Relaxed structures from a DFT study of Au on B's site at the As core of the 30° Shockley partial in BAs (F-43m)

They can include metastable forms and reference structures, such as a clean host or a free molecule. Learned potentials proposed many of the starting structures, and made any amorphous part.

Carriers that the clean core traps (288 As and 288 B atoms, charge +2), relaxed in r2SCAN:
576
Lattice="18.0959 -16.6167 0.8433 17.1672 16.6167 -0.6945 0 0 13.5337" pbc="T T T"
As 10.552 7.951 -0.268
B 12.526 8.635 -0.17
B 24.258 8.637 -0.213
B 14.577 3.106 -0.056
As 14.524 5.179 -0.115
As 20.397 5.179 -0.095
B 16.481 5.865 -0.094
B 22.337 5.875 -0.139
As 16.462 7.939 -0.108
As 22.316 7.937 -0.15
B 18.417 8.624 -0.104
As 12.545 10.72 -0.15
As 18.423 10.698 -0.081
B 14.52 11.398 -0.09
B 20.375 11.383 -0.1
As 18.508 2.414 -0.02
B 20.444 3.109 -0.047
As 14.572 13.475 -0.019
As 20.401 13.455 -0.044
B 16.545 14.168 0.002
As 16.662 -0.351 0.089
B 12.798 0.334 0.079
B 18.594 0.341 0.069
B 22.658 -2.409 0.225
As 10.904 -0.385 0.153
B 10.939 -2.471 0.257
As 24.711 -5.854 0.38
B 9.051 -5.302 0.401
As 9.051 -3.281 0.396
As 26.688 -3.019 0.421
As 7.088 -5.936 0.496
B 26.683 -5.132 0.472
B 5.174 -2.473 0.604
As 5.227 -0.371 0.739
B 28.707 -2.376 0.771
B 3.343 0.354 0.825
As 34.776 -0.354 0.969
B 32.858 0.353 1.019
As 3.547 2.437 1.009
B 5.551 3.113 1.083
As 28.854 -0.298 1.156
As 5.595 5.192 1.158
B 29.116 3.183 1.297
As 29.141 5.233 1.326
B 7.58 5.856 1.321
B 25.253 5.911 1.443
As 25.239 7.96 1.45
B 9.566 8.661 1.39
As 9.647 2.366 1.499
As 27.183 2.52 1.488
As 11.562 5.172 1.495
As 23.321 5.193 1.539
As 13.514 7.946 1.538
As 21.435 2.421 1.645
B 11.606 3.092 1.565
B 23.362 3.126 1.582
As 17.467 5.176 1.608
B 13.527 5.866 1.557
B 19.415 5.864 1.597
As 19.394 7.934 1.584
B 15.479 8.629 1.579
B 21.341 8.62 1.554
As 15.492 10.707 1.604
As 21.339 10.684 1.572
B 17.455 11.393 1.62
As 8.093 -0.563 1.746
B 21.534 0.348 1.729
As 15.573 2.414 1.662
B 17.519 3.104 1.66
As 17.498 13.469 1.684
B 19.455 14.163 1.673
B 17.75 -13.474 1.845
As 13.746 -0.36 1.805
As 19.601 -0.348 1.762
As 25.399 -0.297 1.752
B 9.903 0.314 1.81
B 15.677 0.341 1.772
As 15.794 -14.172 1.858
As 17.8 -11.4 1.911
B 19.762 -10.712 1.926
B 15.868 -7.945 1.949
As 15.852 -5.875 1.937
B 17.799 -5.185 1.925
As 17.753 -3.112 1.875
B 13.839 -2.433 1.888
B 19.699 -2.421 1.872
B 13.916 -10.7 1.96
As 13.921 -8.635 1.979
As 19.781 -8.635 1.952
B 21.745 -7.95 1.995
As 21.739 -5.87 1.976
B 11.946 -5.211 1.992
B 23.702 -5.174 2.038
As 11.912 -3.142 1.951
As 23.669 -3.094 1.966
B 25.621 -2.36 2.023
As 25.695 -8.66 2.14
B 10.024 -7.981 2.079
As 10.014 -5.931 2.085
B 8.068 -2.569 2.078
As 27.677 -5.855 2.207
B 6.117 -5.254 2.211
As 6.128 -3.201 2.248
B 27.168 0.568 2.176
B 29.663 -5.194 2.373
B 6.345 0.318 2.409
As 29.707 -3.113 2.45
B 31.708 -2.441 2.521
As 2.385 -0.359 2.499
B 0.466 0.351 2.549
As 31.904 -0.355 2.694
B 30.025 0.348 2.78
As 6.554 2.387 2.768
As 30.083 2.452 2.932
B 28.17 5.92 3.038
B 8.576 3.03 3.094
B 26.211 3.284 3.14
As 8.577 5.139 3.058
As 26.208 5.288 3.133
As 10.552 7.952 3.116
B 10.552 5.853 3.151
B 22.343 5.873 3.243
As 22.32 7.936 3.233
B 12.525 8.637 3.215
B 24.266 8.627 3.17
As 12.542 10.724 3.237
As 12.617 2.403 3.305
As 24.327 2.456 3.278
B 14.571 3.103 3.329
B 20.451 3.107 3.335
As 14.522 5.178 3.269
As 20.402 5.177 3.288
B 16.479 5.864 3.29
As 16.462 7.939 3.275
B 18.418 8.625 3.279
As 18.426 10.699 3.301
B 14.517 11.399 3.298
B 20.38 11.386 3.282
As 20.416 13.46 3.336
B 18.615 0.342 3.447
B 24.364 0.366 3.391
As 18.514 2.415 3.362
As 14.565 13.477 3.372
B 16.537 14.168 3.392
As 18.704 -14.174 3.528
B 20.678 -13.476 3.55
As 16.68 -0.35 3.468
As 22.478 -0.338 3.46
B 12.74 0.333 3.483
B 14.849 -13.466 3.575
As 14.883 -11.395 3.633
As 20.734 -11.402 3.62
B 16.832 -10.707 3.612
As 16.845 -8.634 3.636
B 18.799 -7.947 3.64
As 18.786 -5.873 3.627
B 14.871 -5.19 3.628
B 20.741 -5.186 3.648
As 14.827 -3.12 3.581
As 20.696 -3.112 3.59
B 10.925 -2.458 3.644
B 16.764 -2.423 3.555
B 22.644 -2.408 3.612
As 10.808 -0.392 3.557
B 22.71 -10.723 3.681
As 11.005 -8.651 3.746
As 22.734 -8.638 3.702
B 12.946 -7.952 3.682
As 12.931 -5.889 3.673
B 24.707 -7.952 3.798
As 24.714 -5.855 3.763
B 9.027 -5.238 3.79
As 9.013 -3.171 3.788
As 26.703 -3.033 3.798
As 7.087 -5.932 3.881
B 26.689 -5.139 3.852
B 5.204 -2.477 3.985
B 27.228 0.563 4.003
B 28.735 -2.393 4.134
As 5.342 -0.39 4.097
B 3.414 0.344 4.18
As 34.75 -0.354 4.377
As 28.987 -0.321 4.42
B 32.826 0.352 4.431
As 3.56 2.431 4.383
B 5.558 3.107 4.455
As 5.599 5.189 4.536
B 29.135 3.191 4.647
As 27.214 2.512 4.72
As 29.147 5.237 4.7
B 7.582 5.854 4.702
B 9.565 8.662 4.775
As 9.62 2.357 4.889
As 11.556 5.166 4.879
As 23.319 5.195 4.932
B 13.524 5.862 4.941
B 25.251 5.913 4.856
As 13.513 7.943 4.92
As 25.238 7.961 4.853
B 21.34 8.618 4.937
As 25.526 -0.283 5.013
As 15.577 2.414 5.042
As 21.43 2.421 5.038
B 11.593 3.083 4.95
B 17.521 3.104 5.041
B 23.356 3.128 4.974
As 17.468 5.177 4.99
B 19.416 5.864 4.979
As 19.393 7.933 4.966
B 15.479 8.627 4.962
As 15.494 10.704 4.986
As 21.336 10.681 4.957
B 17.457 11.392 5.002
B 15.688 0.341 5.141
B 21.515 0.347 5.138
As 17.503 13.467 5.064
B 19.461 14.162 5.051
B 17.746 -13.473 5.235
As 13.764 -0.359 5.169
As 19.589 -0.348 5.165
B 9.797 0.302 5.248
As 15.787 -14.172 5.25
As 17.798 -11.399 5.296
B 13.92 -10.696 5.34
B 19.76 -10.71 5.311
As 19.781 -8.633 5.337
B 15.869 -7.944 5.333
As 15.851 -5.875 5.322
B 17.798 -5.185 5.31
As 11.916 -3.143 5.327
As 17.751 -3.113 5.261
As 23.682 -3.082 5.344
B 13.842 -2.432 5.266
B 19.696 -2.422 5.26
As 13.923 -8.633 5.363
B 21.747 -7.947 5.379
As 10.016 -5.933 5.449
As 21.743 -5.866 5.359
B 11.948 -5.212 5.37
B 23.709 -5.167 5.419
B 25.647 -2.347 5.386
As 25.695 -8.661 5.523
B 10.024 -7.982 5.452
B 8.042 -2.562 5.545
As 27.674 -5.853 5.594
B 6.111 -5.259 5.599
As 6.114 -3.209 5.648
B 29.656 -5.189 5.763
As 29.694 -3.103 5.845
B 6.232 0.337 5.849
B 31.689 -2.434 5.913
As 8.034 -0.558 5.91
As 2.416 -0.36 5.859
B 0.497 0.352 5.913
As 31.808 -0.341 6.11
B 29.856 0.381 6.202
As 6.529 2.399 6.163
As 30.033 2.464 6.322
As 8.572 5.141 6.444
B 28.176 5.908 6.419
B 8.566 3.035 6.482
B 26.272 3.115 6.512
As 26.242 5.199 6.51
B 10.55 5.853 6.535
As 10.552 7.951 6.499
B 22.337 5.875 6.628
As 22.316 7.937 6.617
B 12.526 8.635 6.596
B 24.258 8.637 6.554
As 12.545 10.72 6.617
B 24.514 0.378 6.739
As 12.627 2.405 6.685
As 18.508 2.414 6.747
As 24.35 2.438 6.654
B 14.577 3.106 6.71
B 20.444 3.109 6.72
As 14.524 5.179 6.652
As 20.397 5.179 6.672
B 16.481 5.865 6.673
As 16.462 7.939 6.659
B 18.417 8.624 6.663
As 18.423 10.698 6.686
B 14.52 11.398 6.677
B 20.375 11.383 6.666
As 14.572 13.475 6.748
As 20.401 13.455 6.723
As 22.559 -0.338 6.82
B 12.799 0.334 6.846
B 18.594 0.341 6.835
B 16.545 14.168 6.769
As 18.714 -14.174 6.907
B 20.686 -13.478 6.927
B 16.758 -2.424 6.94
As 10.905 -0.385 6.919
As 16.662 -0.351 6.856
B 14.826 -13.472 6.962
As 14.874 -11.398 7.018
As 20.738 -11.403 7
B 16.828 -10.71 6.996
As 16.843 -8.635 7.02
B 18.799 -7.947 7.024
As 18.788 -5.872 7.01
B 14.866 -5.191 7.013
B 20.745 -5.183 7.031
As 14.821 -3.119 6.966
As 20.703 -3.107 6.971
B 10.939 -2.471 7.024
B 22.658 -2.409 6.992
B 22.713 -10.726 7.062
As 10.999 -8.651 7.13
As 22.735 -8.64 7.085
B 12.943 -7.954 7.066
As 12.925 -5.889 7.057
As 24.711 -5.854 7.147
B 24.707 -7.952 7.181
B 9.051 -5.302 7.168
B 26.683 -5.132 7.238
As 9.051 -3.281 7.163
As 26.688 -3.019 7.188
As 7.088 -5.936 7.263
B 5.174 -2.473 7.371
B 28.707 -2.376 7.538
As 5.226 -0.37 7.506
B 3.342 0.354 7.592
As 34.776 -0.354 7.736
B 32.858 0.353 7.786
As 3.547 2.437 7.775
B 5.551 3.113 7.849
As 28.854 -0.298 7.923
As 5.595 5.192 7.925
B 29.116 3.183 8.064
As 29.141 5.233 8.093
B 7.58 5.856 8.088
B 25.253 5.911 8.21
As 25.239 7.96 8.217
B 9.566 8.661 8.157
As 9.647 2.366 8.266
As 27.183 2.52 8.255
B 11.606 3.092 8.332
B 23.362 3.126 8.349
As 11.562 5.172 8.261
As 23.321 5.193 8.306
B 13.527 5.866 8.324
As 13.514 7.946 8.304
B 15.479 8.629 8.346
B 21.341 8.62 8.321
As 21.339 10.684 8.339
As 15.573 2.414 8.428
As 21.435 2.421 8.412
B 17.519 3.104 8.426
As 17.467 5.176 8.375
B 19.415 5.864 8.364
As 19.394 7.934 8.351
As 15.492 10.707 8.371
B 17.455 11.393 8.387
B 19.455 14.163 8.44
As 8.093 -0.563 8.512
As 19.601 -0.348 8.529
As 25.399 -0.297 8.519
B 15.677 0.341 8.539
B 21.534 0.348 8.496
As 17.498 13.469 8.451
As 15.794 -14.172 8.625
B 17.75 -13.474 8.612
As 17.753 -3.112 8.642
B 19.699 -2.421 8.639
As 13.746 -0.36 8.572
B 9.903 0.314 8.577
As 17.8 -11.4 8.677
B 13.916 -10.7 8.727
B 19.762 -10.712 8.693
As 13.921 -8.635 8.746
As 19.781 -8.635 8.719
B 15.868 -7.945 8.715
As 15.852 -5.875 8.703
As 21.739 -5.87 8.743
B 17.799 -5.185 8.692
As 11.912 -3.142 8.718
As 23.669 -3.094 8.733
B 13.839 -2.433 8.655
B 10.024 -7.981 8.845
B 21.745 -7.95 8.761
B 11.946 -5.211 8.759
B 23.702 -5.174 8.805
B 8.068 -2.569 8.845
B 25.621 -2.36 8.789
As 25.695 -8.66 8.907
As 10.014 -5.931 8.852
B 27.168 0.568 8.943
As 27.677 -5.855 8.974
B 6.117 -5.254 8.978
As 6.128 -3.201 9.015
B 29.663 -5.194 9.14
As 29.707 -3.113 9.217
B 6.345 0.319 9.176
B 31.708 -2.441 9.288
As 2.385 -0.359 9.266
B 0.466 0.351 9.316
As 31.904 -0.355 9.461
B 30.025 0.348 9.547
As 6.554 2.387 9.535
As 30.083 2.452 9.699
As 8.577 5.139 9.825
B 28.17 5.92 9.805
B 8.576 3.03 9.861
B 26.211 3.284 9.907
As 26.208 5.288 9.9
B 10.552 5.853 9.918
As 10.552 7.952 9.883
B 24.266 8.627 9.937
As 24.327 2.456 10.045
As 14.522 5.178 10.036
B 22.343 5.873 10.01
As 16.462 7.939 10.042
As 22.32 7.936 10
B 12.525 8.637 9.982
B 18.418 8.625 10.046
As 12.542 10.724 10.004
B 20.38 11.386 10.049
As 12.617 2.403 10.072
As 18.514 2.415 10.129
B 14.571 3.103 10.096
B 20.451 3.107 10.102
As 20.402 5.177 10.055
B 16.479 5.864 10.057
As 18.426 10.699 10.068
B 14.517 11.399 10.065
As 14.565 13.477 10.139
As 20.416 13.46 10.103
As 16.68 -0.35 10.235
As 22.478 -0.338 10.226
B 12.74 0.333 10.25
B 18.615 0.342 10.214
B 24.364 0.366 10.158
B 16.537 14.168 10.158
As 18.704 -14.174 10.295
B 14.849 -13.466 10.342
B 20.678 -13.476 10.316
As 14.827 -3.12 10.348
B 16.764 -2.423 10.322
As 10.808 -0.392 10.324
As 14.883 -11.395 10.4
As 20.734 -11.402 10.386
B 16.832 -10.707 10.379
B 22.71 -10.722 10.448
As 16.845 -8.634 10.403
B 12.946 -7.952 10.449
B 18.799 -7.947 10.407
As 12.931 -5.889 10.439
As 18.786 -5.873 10.394
B 14.871 -5.19 10.395
B 20.741 -5.186 10.415
As 20.696 -3.112 10.357
B 10.925 -2.458 10.411
B 22.644 -2.408 10.379
As 11.005 -8.651 10.513
As 22.734 -8.638 10.469
As 24.714 -5.855 10.53
B 24.707 -7.952 10.565
As 7.087 -5.932 10.647
B 9.027 -5.238 10.557
B 26.689 -5.139 10.619
As 9.013 -3.171 10.555
As 26.703 -3.033 10.565
B 5.204 -2.477 10.752
B 27.228 0.563 10.769
B 28.735 -2.393 10.9
As 5.342 -0.39 10.864
B 3.414 0.344 10.947
As 34.75 -0.354 11.144
As 28.987 -0.321 11.186
B 32.826 0.352 11.198
As 3.56 2.431 11.15
B 5.558 3.107 11.222
As 5.599 5.189 11.303
B 29.135 3.191 11.414
As 27.214 2.512 11.487
As 29.147 5.237 11.467
B 7.582 5.854 11.469
B 9.565 8.662 11.542
As 11.556 5.166 11.646
B 25.251 5.913 11.622
As 25.238 7.961 11.619
As 9.62 2.357 11.656
B 11.593 3.083 11.717
B 23.356 3.128 11.741
As 23.319 5.195 11.699
B 13.524 5.862 11.708
B 19.416 5.864 11.745
As 13.513 7.943 11.687
As 19.393 7.933 11.733
B 15.479 8.627 11.729
B 21.34 8.618 11.703
As 21.336 10.681 11.724
As 25.526 -0.283 11.78
As 15.577 2.414 11.809
As 21.43 2.421 11.805
B 17.521 3.104 11.808
As 17.468 5.177 11.757
As 15.494 10.704 11.753
B 17.457 11.392 11.769
As 17.503 13.467 11.831
B 19.461 14.162 11.818
As 13.764 -0.359 11.935
As 19.589 -0.348 11.932
B 15.688 0.341 11.908
B 21.515 0.347 11.905
As 15.787 -14.172 12.017
B 17.746 -13.473 12.001
As 17.751 -3.113 12.028
B 13.842 -2.432 12.032
B 19.696 -2.422 12.026
B 9.796 0.302 12.015
As 17.798 -11.399 12.063
B 13.92 -10.696 12.107
B 19.76 -10.71 12.078
As 13.923 -8.633 12.13
As 19.781 -8.633 12.103
B 15.869 -7.944 12.099
B 21.747 -7.947 12.145
As 15.851 -5.875 12.088
As 21.743 -5.866 12.126
B 11.948 -5.212 12.137
B 17.798 -5.185 12.077
As 11.916 -3.143 12.094
As 23.682 -3.082 12.111
B 10.024 -7.982 12.218
As 10.016 -5.933 12.216
B 23.709 -5.167 12.186
B 25.647 -2.347 12.152
As 25.695 -8.661 12.29
B 8.042 -2.562 12.312
As 27.674 -5.853 12.36
B 6.111 -5.259 12.366
As 6.114 -3.209 12.415
B 29.656 -5.189 12.53
As 29.694 -3.103 12.612
As 2.416 -0.36 12.626
B 6.232 0.337 12.616
B 31.689 -2.434 12.68
As 8.034 -0.558 12.677
B 0.497 0.352 12.68
As 31.808 -0.341 12.877
As 6.528 2.399 12.93
B 29.856 0.381 12.969
As 30.033 2.464 13.089
B 8.566 3.035 13.249
As 8.572 5.141 13.21
B 28.176 5.908 13.186
B 26.272 3.115 13.279
As 26.242 5.199 13.277
B 10.55 5.853 13.302
As 24.35 2.438 13.421
B 24.514 0.378 13.506
As 12.627 2.405 13.452
As 22.559 -0.338 13.587
As 18.714 -14.174 13.674
B 14.826 -13.472 13.729
B 20.686 -13.478 13.694
As 14.821 -3.119 13.733
As 20.703 -3.107 13.738
B 16.758 -2.424 13.706
As 14.874 -11.398 13.785
As 20.738 -11.403 13.767
B 16.828 -10.71 13.763
B 22.713 -10.726 13.829
As 16.843 -8.635 13.787
B 12.943 -7.954 13.833
B 18.799 -7.947 13.791
As 12.925 -5.889 13.824
As 18.788 -5.872 13.777
B 14.866 -5.191 13.779
B 20.745 -5.183 13.798
As 10.999 -8.651 13.897
As 22.735 -8.64 13.851
B 24.707 -7.952 13.948
